* TaNbPt2Au8 (C2/m), cell parameters taken from TaNbPt2Pd8: GGA-PBEsol (remark: without LO-TO splitting) highest zone-center phonon 246 cm-1
* InGe2Te3 (P-3m1), cell parameters taken from InSn2Te3: LDA density of states within about 0.2 eV of the Fermi level 0.458 states/eV per atom
* Hf5FeS6 (P-31m): GGA-PBEsol (remark: not the ground state) Poisson's ratio (Hill average) 0.263, longitudinal speed of sound in a polycrystal 5.212 km/s, transverse speed of sound in a polycrystal 2.956 km/s, elastic Debye temperature 387.1 K
* Pb2HfZrO6 (P1): r²SCAN long-wavelength refractive index (mean over directions) 2.335
* Nb2HgCl6 (C2/m): r²SCAN+D3(BJ) mean distance from the Hg site to its 6 nearest neighbours 3.328 Å
* Cd6SeS5 (P-62m): LDA volume 20 Å³/atom
* Ca2Y4SO7 (R3m), on the lattice of Ca2In4SO7: GW (G₀W₀@r²SCAN) theoretical smallest direct gap 5.414 eV
* Cs2KIn2I5 (C2/m): PET-MAD-S 1.6 (machine-learned potential) volume 48 Å³/atom